DFT results

At the the RPA on formation and cohesion (on PBEsol's orbitals) level, CsSnS3 in P-1 (remark: from white Sn) shows a formation energy by the RPA of -0.87 eV per atom.